First-principles data

| Crystal | Symmetry | System | Method | Remark | Average defect scattering rate of 0.5 THz phonons from the force-constant difference alone [ns⁻¹] | Average defect scattering rate of 1 THz phonons from the force-constant difference alone [ns⁻¹] | Average defect scattering rate of 1.5 THz phonons from the force-constant difference alone [ns⁻¹] | Average defect scattering rate of 2 THz phonons from the force-constant difference alone [ns⁻¹] | Average defect scattering rate of 3 THz phonons from the force-constant difference alone [ns⁻¹] | Average defect scattering rate of 4 THz phonons from the force-constant difference alone [ns⁻¹] |
|---|---|---|---|---|---|---|---|---|---|---|
| zincblende Ge₀.₅Si₀.₅ | F4̄3m | interstitial Zn, ordered host, 1×10²⁰ defects per cm³ in charge state 0 | r2SCAN + T-matrix and Boltzmann transport | this method missed its lab check; the real, disordered material conducts heat much less well | 0.010 | 0.16 | 0.92 | 5.0 | 42 | 28 |
| ZnInGaO₄ | R3m | Fe substituting for Zn, ordered configuration, +1 charge state, 5 unpaired spins, carrier scattering excluded, defect density 1e20 cm⁻³ | HSE06 (partly with r2SCAN force constants) + T-matrix and Boltzmann transport | the same calculation in r2SCAN missed its lab check on dopants that give free carriers; the defect's scattering is probably a little low; leaves out scattering by the defect's spin or reorientation; the real, disordered material conducts heat much less well | 0.0030 | 0.045 | 0.27 | 1.3 | 15 | 12 |